First-principles data

## low-density non-crystalline InGaZnO$_{4}$ (mass density 5.24 g/cm³), O atom (bonded to 2 In and 1 Zn; 3.68 Å from the defect) at an O vacancy holding two H (charge 0; as two H on metals; the missing O was bonded to 2 Ga and 2 Zn; nearest metals Ga at 1.8 Å, Zn at 2.1 Å, Ga at 2.7 Å, Zn at 2.7 Å and Zn at 3.6 Å)
r²SCAN results
remark: such values missed their lab check; a learned potential made the glass; includes a lasting rearrangement of the glass
¹⁷O NMR quadrupolar coupling parameter C_Q: 3.53 MHz
η (EFG): 0.48